| compound | space group | system | theory | result |
|---|---|---|---|---|
| SnMgO3 | R32 | - | SevenNet-l3i5 (machine-learned potential) | energy of formation -2.06 eV per atom |
| Nb4AlSn | I422 | - | DFT-LDA | volume 17.7 Å³ per atom |
| Al4Ga4AsPSb6 | Cm | at 1.5 GPa | DFT (PBEsol) | density of states within about 0.4 eV of the Fermi level 0.059 states/eV per atom |
| PtCu3 | Pm-3m | -1% biaxial strain in the (110) plane | DFT (PBEsol) | density of states within about 0.2 eV of the Fermi level 0.483 states/eV per atom; energy relative to the unstrained cell 2.261 meV/atom; mean in-plane stress, positive in tension -3.054 GPa |